We ran r²SCAN on r²SCAN+rVV10 geometries on a C atom (bonded to 3 H and C; one of 2 alike) of gaseous propane (C3H8) (isolated molecule) and found that its ground-state Bader charge of C is 0.05 e and its Bader atomic charge q(C) in the core-hole final state, hole charge counted is -1.12 e.